Calculated properties

Formula, System, Functional, Remark, Result
SiO₂(101) (α-cristobalite) with a surface hydroxyl density of 4.9 nm⁻² in the form of single silanols, "etch step (*CH2)2(*O)SiF + CH3F(g) → (*CH2)(*O)SiF2 + *CH2(CH3) (CH3F breaking the Si-C back bond; CH2 in place of two of the site's O neighbours), 1.63 nm² cell", r²SCAN+rVV10, not checked against measurements, adsorption energy before reaction (negative if bound) -0.43 eV; reaction energy from the separated reactants to the product 1.17 eV; minimum ΔE_rxn over the sites sampled (separated reactants → product) -1.40 eV
"clean Si(001)-2×1, calculated in a cell of four dimers", "reaction GeH4(g) → GeH3* + H* (dissociative adsorption) at the two atoms of one dimer (bare Si and bare Si), 1.18 nm² cell", r²SCAN+rVV10, not checked against measurements, adsorption energy before reaction (negative if bound) -0.48 eV; reaction energy relative to the separated reactants -2.37 eV
bare beta-Ga₂O₃(010), "ligand transfer O* + Hacac → O-H* + acac*, which hands acac to a top Ga atom (originally bonded to 3 O), 1.37 nm² cell", RPBE//r²SCAN+rVV10, "not checked against measurements; the surface is metastable, as it has a lower form", adsorption energy before reaction (negative if bound) -0.31 eV; reaction energy from the separated reactants to the product -1.70 eV
H-covered Ge(111), "reaction GeH3(g) + H* → GeH4(g) (abstraction by a radical) at a surface Ge atom, 1.25 nm² cell", HSE06-D3(BJ)//r²SCAN+rVV10 with a ωB97M-V cluster correction, not checked against measurements, "adsorption energy before reaction (negative if bound) -0.23 eV; energy of reaction between isolated reactants and isolated products -0.58 eV; reaction energy ΔE, separated reactants → adsorbed products (before desorption) -0.77 eV; desorption energy E_des (gaseous product) 0.19 eV"
amorphous HfO₂ (6.7 F nm⁻²), "ligand transfer F* + Si(CH3)4 → CH3* + SiF(CH3)3, which hands CH3 to a top Hf atom (originally bonded to 5 F and 1 O), 1.19 nm² cell", r²SCAN+rVV10, "not checked against measurements; one patch of a glass that a learned potential made; the surface is metastable, as it has a lower form", "adsorption energy before reaction (negative if bound) -0.67 eV; E_rxn, isolated reactants to isolated products 0.65 eV; reaction energy before product desorption, relative to the separated reactants 0.22 eV; desorption energy of the product molecule 0.43 eV"
otherwise hydrogen-terminated 4H-SiC(0001) surface with steps one bilayer high, "reaction C2H2(g) → C2H2* (addition to dangling bonds; one C atom bonds to each site) at an atom of a step's edge and a top atom bonded to it (bare C and bare Si), 2.62 nm² cell", r²SCAN+rVV10, not checked against measurements, adsorption energy before reaction (negative if bound) -0.64 eV; reaction energy relative to the separated reactants -3.00 eV
α-AlF3(01-12) at its sixfold site, "ligand transfer F* + Hacac → acac* + HF, which hands acac to a top Al atom (originally bonded to 6 F), 1.92 nm² cell", ωB97M-V//r²SCAN+rVV10, not checked against measurements, "adsorption energy before reaction (negative if bound) -2.38 eV; reaction energy before product desorption, relative to the separated reactants -2.27 eV; ΔEr between separated reactants and separated products, surface in its lowest-lying structure found -1.33 eV"
β-Si₃N₄(0001) terminated with 6.0 NH₂ and 6.0 NH groups per nm², "reaction N-H* + SiMe3(NEt2) → N-SiMe3* + HNEt2 (first ligand exchange), 1.50 nm² cell", rev-vdW-DF2//r²SCAN+rVV10, not checked against measurements, adsorption energy before reaction (negative if bound) -0.54 eV; energy of reaction between isolated reactants and isolated products -0.37 eV
clean α-Al₂O₃(11̄02) surface, "etch step HCl(g) → Cl (on 1 Al) + H (on 1 O) (HCl splitting its H-Cl bond, starting over Al and O), 1.22 nm² cell", HSE06-D3(BJ)//r²SCAN+rVV10, not checked against measurements, adsorption energy before reaction (negative if bound) -0.56 eV; reaction energy from the separated reactants to the product -2.06 eV
clean Si₀.₇₅Ge₀.₂₅(001)-(2×1) with ain-plane = a_Si (ε = −1.0%), "reaction AsH3(g) → AsH2* + H* (dissociative adsorption) at the two atoms of one dimer (bare Si and bare Si), 2.36 nm² cell", RPBE//r²SCAN+rVV10, not checked against measurements; one random arrangement of the alloy, adsorption energy before reaction (negative if bound) -0.40 eV; reaction energy relative to the separated reactants -1.79 eV
unpassivated TiN(100) surface, "reaction Hf(NEtMe)4 → Hf(NEtMe)3* + NEtMe* (dissociative adsorption), 1.16 nm² cell", RPBE//r²SCAN+rVV10, not checked against measurements; its electronic state is in doubt, adsorption energy before reaction (negative if bound) 1.32 eV
"AlN(10-10), with one NH2 on each top Al and one H on each top N", "reaction N-H* + AlBr3 → N-AlBr2* + HBr (first ligand exchange), 0.93 nm² cell", RPBE//r²SCAN+rVV10, not checked against measurements, "adsorption energy before reaction (negative if bound) -0.95 eV; energy of reaction between isolated reactants and isolated products -0.29 eV; reaction energy at the most stable site found, from separated reactants to separated products -0.39 eV; reaction energy ΔE, separated reactants → adsorbed products (before desorption) -0.99 eV; desorption energy E_des (gaseous product) 0.70 eV"